1. amorphous Zr64Si36: DFT-r2SCAN (remark: a learned potential made the glass; not converged) thermopower at 300 K 1.3 μV/K
2. amorphous Ni52W36N12: DFT-r2SCAN (remark: a learned potential made the glass; not converged) thermopower at 300 K 1.0 μV/K
3. amorphous Ti70Ca24W6: DFT-r2SCAN (remark: a learned potential made the glass; the alloy has partly unmixed; not converged) thermopower at 300 K 1.9 μV/K
4. amorphous W70Si20P10: DFT-r2SCAN (remark: a learned potential made the glass; not converged) thermopower at 300 K -1.9 μV/K
5. amorphous Ca70La30: DFT-r2SCAN (remark: a learned potential made the glass; some cells are partly ordered; not converged) thermopower at 300 K 1.4 μV/K
6. amorphous Ni64B36: DFT-r2SCAN (remark: a learned potential made the glass; not converged) thermopower at 300 K 3.5 μV/K
7. amorphous Ta51Ti49: DFT-r2SCAN (remark: a learned potential made the glass; some cells are partly ordered; not converged) thermopower at 300 K 4.0 μV/K
8. amorphous W65Si29Al6: DFT-r2SCAN (remark: a learned potential made the glass; some cells are partly ordered; not converged) thermopower at 300 K -4.6 μV/K
9. amorphous W50Mo31Si19: DFT-r2SCAN (remark: a learned potential made the glass; not converged) thermopower at 300 K -0.2 μV/K
10. amorphous W63Mo37: DFT-r2SCAN (remark: a learned potential made the glass; some cells are partly ordered; not converged) thermopower at 300 K 5.1 μV/K
11. amorphous Ni50Al29B12Si9: DFT-r2SCAN (remark: a learned potential made the glass; some cells are partly ordered; not converged) thermopower at 300 K 0.0 μV/K
12. amorphous Pd81Si14Cu5: DFT-r2SCAN (remark: a learned potential made the glass; not converged) thermopower at 300 K 0.7 μV/K
13. amorphous B40Mo31W19Si10: DFT-r2SCAN (remark: a learned potential made the glass; not converged) thermopower at 300 K -4.1 μV/K
14. amorphous Ni63Ir28P9: DFT-r2SCAN (remark: a learned potential made the glass; some cells are partly ordered; not converged) thermopower at 300 K 3.1 μV/K
15. amorphous W76La24: DFT-r2SCAN (remark: a learned potential made the glass; the alloy has partly unmixed; not converged) thermopower at 300 K 1.3 μV/K
16. amorphous Ni50B28W22: DFT-r2SCAN (remark: a learned potential made the glass; not converged) thermopower at 300 K 1.5 μV/K
17. amorphous Zr61W39: DFT-r2SCAN (remark: a learned potential made the glass; some cells are partly ordered; not converged) thermopower at 300 K 4.1 μV/K
18. amorphous Zr50N35Ta10Si5: DFT-r2SCAN (remark: a learned potential made the glass; not converged) thermopower at 300 K 3.4 μV/K
19. amorphous Zr51Y49: DFT-r2SCAN (remark: a learned potential made the glass; some cells are partly ordered; not converged) thermopower at 300 K 2.7 μV/K
20. amorphous Ti47Zr27Ni26: DFT-r2SCAN (remark: a learned potential made the glass; not converged) thermopower at 300 K 2.0 μV/K
21. amorphous Ti39Zr32W29: DFT-r2SCAN (remark: a learned potential made the glass; some cells are partly ordered; not converged) thermopower at 300 K 4.0 μV/K
22. amorphous Ni52Si29Nb19: DFT-r2SCAN (remark: a learned potential made the glass; not converged) thermopower at 300 K -0.7 μV/K
23. amorphous W54Ta38Ir8: DFT-r2SCAN (remark: a learned potential made the glass; some cells are partly ordered; not converged) thermopower at 300 K 2.1 μV/K
24. amorphous Ta50N30Si20: DFT-r2SCAN (remark: a learned potential made the glass; not converged) thermopower at 300 K -3.3 μV/K
25. amorphous W50Ir40Au10: DFT-r2SCAN (remark: a learned potential made the glass; some cells are partly ordered; not converged) thermopower at 300 K 3.7 μV/K
26. amorphous Mg61Ta32Ni7: DFT-r2SCAN (remark: a learned potential made the glass; the alloy has partly unmixed; some cells are partly ordered; not converged) thermopower at 300 K 3.0 μV/K
27. amorphous Zr56Ti33Si11: DFT-r2SCAN (remark: a learned potential made the glass; not converged) thermopower at 300 K 2.9 μV/K
28. amorphous Ni44Ta31B18P7: DFT-r2SCAN (remark: a learned potential made the glass; not converged) thermopower at 300 K 0.5 μV/K
29. amorphous W76Al24: DFT-r2SCAN (remark: a learned potential made the glass; some cells are partly ordered; not converged) thermopower at 300 K -0.9 μV/K
30. amorphous Cu57Y43: DFT-r2SCAN (remark: a learned potential made the glass; not converged) thermopower at 300 K 1.6 μV/K
31. amorphous Ni61Al25Nb9Ta5: DFT-r2SCAN (remark: a learned potential made the glass; some cells are partly ordered; not converged) thermopower at 300 K 2.7 μV/K
32. amorphous Zr68Nb22B10: DFT-r2SCAN (remark: a learned potential made the glass; not converged) thermopower at 300 K 2.4 μV/K